DFT results

1. Mo2SSe3, sheet: DFT-r2SCAN (remark: doubtful) valence band maximum below the vacuum level 5.47 eV
2. PbFI, sheet: DFT-PBEsol valence band maximum below the vacuum level 6.52 eV
3. Sc2Ge2S5, sheet: DFT-HSE06 valence band maximum below the vacuum level 6.28 eV
4. TiSSe, sheet: DFT-PBE (remark: doubtful) valence band maximum below the vacuum level 6.20 eV